First-principles data

formula & space group & method & result \\
\hline
CaBe2N2 & #164 & GGA-PBEsol & elastic Debye temperature 1067 K \\
ordered ZnSe0.25Te0.75 & #156 & SevenNet-l3i5 (machine-learned potential) & energy of formation -0.52 eV/atom \\